[r²SCAN] Sr₂Cu (space group #12), (010) face, 8.6 Å slab: E_vac − EF = 2.7 eV
[LDA] PdCu₄ (space group #12), (010) face, 7.3 Å slab: E_vac − EF = 5.0 eV
[HISS] MgPtAgGa (space group #216), (110) face, 4.5 Å slab: E_vac − EF = 3.7 eV
[LDA] Y₄PtZn₂Al (space group #166), (11-20) face, 5.0 Å slab: E_vac − EF = 2.6 eV
[r2SCAN+rVV10] Ta₂NbVN₄ (space group #187), (11-20) face, 7.2 Å slab (remark: doubtful): E_vac − EF = 4.3 eV
[LDA] ZrTeS₄, bromine-on-sulfur substitution (next to 2 Te and 1 Zr) in a sheet, site fraction 1/48 (remark: doubtful: the cells may differ in a second way, such as a distortion that only some of them made, so their differences needn't come from the stated change): E_vac − EF = 5.0 eV
[HSE] Ba₂LaAg₆, (10-10) film, film thickness ca. 7 Å, Miller–Bravais indices {11-20} in the hexagonal parent, Cd substitution at the outermost Ag positions: E_vac − EF = 3.1 eV
[HSE] W8Mo (space group I4/mmm), (110) surface, 20.0 Å film: E_vac − EF = 5.0 eV
[r²SCAN] Mg2SeI2, neutral Mg vacancy in a sheet, 35-atom cell: E_vac − EF = 6.5 eV
[rMS-RPBEl] MnS₂ (space group #166), sheet, 3L: E_vac − EF = 5.5 eV
[GGA-PBEsol] Ti₃Pt₂PdZn₂Al (space group #38), (010) face, 19.3 Å slab: E_vac − EF = 4.5 eV
[rev-vdW-DF2] IrRh (space group Pmmn), (001) surface, 10.8 Å film: E_vac − EF = 4.8 eV
[r²SCAN] Ti₂RhN (space group #166), (11-20) face, 5.8 Å slab: E_vac − EF = 3.5 eV
[r2SCAN+D3(BJ)+SOC] TiNb2N3 (space group P-6m2), (11-20) surface, 8.7 Å film: E_vac − EF = 4.0 eV
[GGA-PBEsol] YInBi₂ (space group #123), (110) face, 8.8 Å slab: E_vac − EF = 3.8 eV
[WC] In₂BiTe (space group #63), (001) face, 15.3 Å slab: E_vac − EF = 4.2 eV
[rMS-RPBEl] WPd₂ (space group #71), (100) face, 4.1 Å slab: E_vac − EF = 4.6 eV
[HSE] Mg₂La₃In (space group #123), (110) face, 5.5 Å slab: E_vac − EF = 3.3 eV
[LDA] Sr₂Pd₂Zn₃ (space group #12), (110) face, 11.4 Å slab: E_vac − EF = 2.3 eV
[optPBE-vdW] SrBiSe2F, Si substituting for Bi in a sheet, 1 in 4 (remark: doubtful): E_vac − EF = 4.7 eV
[LDA] Rh₃Ni (space group #47), (110) face, 8.6 Å slab: E_vac − EF = 5.4 eV
[HSE] CaNiSi₂ (space group #194), (11-20) face, 5.8 Å slab: E_vac − EF = 3.8 eV
[r²SCAN] PdNi, (001) film, about 9 Å thick ({311} on the underlying cubic axes): E_vac − EF = 4.7 eV
[r²SCAN] SrZn₂, (10-11) film, film thickness ~14 Å: E_vac − EF = 2.6 eV